First-principles data

At the DFT-LDA level, polar orthorhombic Hf0.5Zr0.5O2 (space group 29) with a cation-site Si fraction of 6.25% (Hf15Zr15Si2O64 SQS supercell, one configuration, matched to the polar phase's (001) plane at +1% biaxial strain, own lowest-energy orientation) (remark: not checked against measurements) shows a short lattice constant of the pseudocubic cell of 4.951 angstrom, an intermediate pseudocubic lattice parameter of 5.029 angstrom and a longest edge of the pseudocubic cell of 5.279 angstrom.
At the HSE06 hybrid DFT level, t-HfO2:Ca (P42/nmc) with 9.38% Ca on the cation sublattice and 4.69% charge-compensating V_O on the O sublattice (unstressed, disorder represented by a single Hf29Ca3O61 quasirandom cell) (remark: not checked against measurements; the tetragonal cell is distorted, and is tetragonal only on average; nearer to cubic than to tetragonal) shows a short lattice constant of the pseudocubic cell of 5.114 angstrom, an intermediate pseudocubic lattice parameter of 5.118 angstrom and a longest edge of the pseudocubic cell of 5.122 angstrom.
At the GGA-PBEsol level, polar orthorhombic ZrO2 (space group 29) with a cation-site Ge fraction of 6.25% (Zr30Ge2O64 SQS supercell, one configuration, matched to the polar phase's (111) plane at +1% biaxial strain, own lowest-energy orientation) (remark: not checked against measurements) shows a short lattice constant of the pseudocubic cell of 5.041 angstrom, an intermediate pseudocubic lattice parameter of 5.064 angstrom and a longest edge of the pseudocubic cell of 5.311 angstrom.
At the GGA-PBEsol level, P42/nmc tetragonal HfO2 containing 6.25% lanthanum and 6.25% niobium on the metal sites (unstressed, disorder represented by a single Hf28La2Nb2O64 quasirandom cell) (remark: not checked against measurements; the tetragonal cell is distorted, and is tetragonal only on average) shows a short lattice constant of the pseudocubic cell of 5.088 angstrom, an intermediate pseudocubic lattice parameter of 5.105 angstrom and a longest edge of the pseudocubic cell of 5.186 angstrom.